We ran r²SCAN on the (021) surface of Sc2Ti3Si4 (Pnma) and found that its surface formation energy is 1.87 J/m².